Computed values

HSE06 predicts that Rh3S8 (space group R-3) has a density of states within about 0.4 eV of the Fermi level of 0.246 states/eV per atom.

PBEsol predicts that S substituting for Sb (site 3 of 3) in GaBPSb (space group Cm) (1 in 6) has a density of states within about 0.4 eV of the Fermi level of 0.180 states/eV per atom.

r2SCAN predicts that a neutral Mo vacancy (next to 6 Al and 6 Pt) in NbMo2Pt4Al4 (space group Cm) (33-atom cell) (remark: doubtful: the average over energy may be far from the value at the Fermi level itself, and can even change the other way) has a density of states within about 0.4 eV of the Fermi level of 0.494 states/eV per atom.

PBEsol gives substitutional Cr on the Mn site in Sc2TiMnSi2 (space group P-4m2) (1 of 4 replaced) a density of states within about 0.4 eV of the Fermi level of 0.859 states/eV per atom, a spin polarisation near the Fermi level of -2.77 %, a net spin moment of the cell of 2.454 μB and a largest spin moment on one atom of 1.316 μB.

BEEF-vdW predicts that B substituting for C (site 5 of 6) in Ta2TiSi3C6 (space group P3m1) (1 in 18) has a density of states within about 0.4 eV of the Fermi level of 0.311 states/eV per atom.

LDA gives a neutral Pt-on-Sn antisite in Pt4Sn (space group C2/c) (30-atom cell) a density of states within about 0.4 eV of the Fermi level of 0.763 states/eV per atom.

LDA gives Co3Ni3Cu4 (space group P3m1) a density of states within about 0.4 eV of the Fermi level of 0.920 states/eV per atom, a spin polarisation near the Fermi level of -40.29 % and a largest spin moment on one atom of 1.592 μB.

LDA gives the (11-20) surface plane of NiAs-type CoSb (space group P6_3/mmc) (3.8-Å-thick slab) a density of states within about 0.4 eV of the Fermi level of 1.314 states/eV per atom, a spin polarisation near the Fermi level of -28.56 % and a largest spin moment on one atom of 0.336 μB.

r2SCAN gives a neutral vacancy on the Zr sublattice in ZrIr2In (space group P4/mmm) (32-atom host supercell) a density of states within about 0.4 eV of the Fermi level of 0.334 states/eV per atom.

PBEsol predicts that substitutional Si on the In site in Ni3Sn-type Ni3In (1 of 6 replaced) has a density of states within about 0.4 eV of the Fermi level of 1.170 states/eV per atom, a spin polarisation near the Fermi level of -11.52 % and a largest spin moment on one atom of 0.116 μB.

PBEsol predicts that Ti2Ni (space group Fd-3m) has a density of states within about 0.4 eV of the Fermi level of 1.484 states/eV per atom.

r2SCAN+rVV10 predicts that substitutional Sc on the Nb site in Heusler NbCo2Al (1 of 8 replaced) has a density of states within about 0.4 eV of the Fermi level of 0.315 states/eV per atom, a spin polarisation near the Fermi level of 83.50 %, a net spin moment of the cell of 14 μB and a largest spin moment on one atom of 1.138 μB.

HSE03 predicts that Rh substituting for Ir in LaCuIrGe2 (space group I-4m2) (1 in 5) has a density of states within about 0.4 eV of the Fermi level of 0.518 states/eV per atom.

HSE06 gives substitutional Ni on the Rh site in Nb2RhCo2 (space group P4/mbm) (1 of 6 replaced) a density of states within about 0.4 eV of the Fermi level of 0.398 states/eV per atom.

HSE06 predicts that neutral interstitial Ga in ScCu3Ga2 (space group P6_3/mmc) (36-atom host supercell) has a density of states within about 0.4 eV of the Fermi level of 0.257 states/eV per atom.

HSEsol gives T2-phase Ta5B2Ge a density of states within about 0.4 eV of the Fermi level of 0.256 states/eV per atom.

r2SCAN gives the neutral He interstitial in RuTlTeO6 (space group P312) (27-atom host supercell) a density of states within about 0.4 eV of the Fermi level of 0.258 states/eV per atom, a spin polarisation near the Fermi level of -33.47 %, a net spin moment of the cell of 3.774 μB and a largest spin moment on one atom of 1.254 μB.

rVV10 predicts that Mo2V2S5Te3 (space group P3m1) has a density of states within about 0.4 eV of the Fermi level of 0.436 states/eV per atom, a spin polarisation near the Fermi level of -20.00 % and a largest spin moment on one atom of 0.724 μB.

HSE06 predicts that the neutral N interstitial in V2Mo7 (space group P-3m1) (36-atom host supercell) has a density of states within about 0.4 eV of the Fermi level of 0.413 states/eV per atom.

r2SCAN predicts that Ti3Mo2Pt (space group Cmmm) has a density of states within about 0.4 eV of the Fermi level of 0.795 states/eV per atom.

rev-vdW-DF2 predicts that Mg2YPd5 (space group I4/mmm) has a density of states within about 0.4 eV of the Fermi level of 0.337 states/eV per atom.

PBEsol gives substitutional Nb on the Ta site in Zr2TaMoC4 (space group P1) (1 of 4 replaced) (remark: doubtful: the cells may differ in a second way, such as a distortion that only some of them made, so their differences needn't come from the stated change) a density of states within about 0.4 eV of the Fermi level of 0.355 states/eV per atom.

MVS predicts that a neutral vacancy on the Ni sublattice (site 2 of 8) in Ni31Si12 (space group P321) (43-atom host supercell) has a density of states within about 0.4 eV of the Fermi level of 0.654 states/eV per atom.

r2SCAN predicts that substitutional F on the O site (4-fold site) in bilayer nickelate La3Ni2O6 (1 of 18 replaced) has a density of states within about 0.4 eV of the Fermi level of 0.153 states/eV per atom, a spin polarisation near the Fermi level of -24.99 %, a net spin moment of the cell of 4 μB and a largest spin moment on one atom of 0.719 μB.